rev-vdW-DF2 predicts that palladium at the gallium position in β-gallium selenide (sublattice concentration 1/16) (remark: doubtful) has a substitution energy E$_{sub}$ of 1.7 eV.
r2SCAN+rVV10 predicts that lithium at the copper position in triclinic Pt$_4$Cu$_2$Al$_9$ (P-1) (sublattice concentration 1/4) has a DOS near E$_F$ (about ±0.4 eV) of 0.211 states/eV per atom.
HSE12 gives the (010) surface of monoclinic Ba$_2$AlSiP (P2$_1$/m) (4.3 Å thick layer) a valence band maximum below the vacuum level of 2.2 eV.
HSE06 predicts that the (10-10) surface of La6InSn2 (P-62m) (22.6 Å film) (remark: doubtful: it includes the strain energy of another functional's geometry) has a surface formation energy of 0.8 J m⁻².
r2SCAN+D3(BJ) predicts that the (100) surface of orthorhombic MgCd$_2$O$_3$ (Cmc2$_1$) (5.3 Å thick layer) has a valence band maximum below the vacuum level of 5.7 eV.
HSE06 gives the (11-20) surface of rhombohedral SrBiO$_3$ (R-3) (9.1 Å thick layer) a calculated energy band gap of 1.9 eV.
SevenNet-0 (machine-learned potential) gives hexagonal YTlSSe (P6$_3$mc) a modulus of rigidity (Hill average) of 17.18 GPa, a Young's modulus E in the Hill approximation of 45.07 GPa, an elastic stiffness constant C$_{11}$ of 68.02 GPa, an elastic stiffness constant C$_{12}$ of 27.38 GPa, an elastic stiffness constant C$_{13}$ of 26.41 GPa and an elastic stiffness constant C$_{33}$ of 63.12 GPa.
PBEsol+DMFT gives the (100) surface of orthorhombic thallium nickelate (Pnma) (10.6 Å thick layer) a largest persistent d-electron local moment in the paramagnet of 0.952 μ_B and a largest instantaneous d-shell moment m$_{inst}$ of 1.428 μ_B.
N12 gives Sn2SiGe4C (Pm) an E$_{form}$ of 0.3 eV/atom.
HSE06 gives a neutral scandium-on-yttrium antisite defect (6-fold site) in orthorhombic Y$_3$ScO$_6$ (Cmc2$_1$) (pure-element reservoirs, 40-atom supercell) (remark: doubtful: it includes the strain energy of another functional's geometry) a formation energy E$_f$ of 0.3 eV.
r2SCAN gives a (001)-oriented film of LaIrGe$_2$ (t ≈ 9 Å, outermost Ir atoms replaced with Cu) a work function Φ of 3.9 eV.
PBEsol predicts that orthorhombic AgSnSb (Pbca) has a density of 7.877 g/cm3, an average nearest-neighbor distance of 2.804 Å, a cell length a of 7.241 Å, a unit-cell parameter b of 7.440 Å, a unit-cell edge length c of 10.90 Å and an average nearest-neighbor distance around Ag (CN = 6) of 2.894 Å.